Calculated properties

Crystal & Symmetry & System & Functional & Result \\
\hline
monoclinic Ni$_2$PdCoSi$_4$ & Pm, monoclinic & -3% biaxial strain in the (001) plane & DFT (PBEsol) & density of states within about 0.2 eV of the Fermi level 0.271 states/eV per atom; energy relative to the unstrained cell 23.41 meV/atom; mean in-plane stress, positive in tension -10.12 GPa \\
Ta5WFe4 & P4/mmm & at 3 GPa & DFT (PBEsol) & net magnetic moment 0.30 μB/atom \\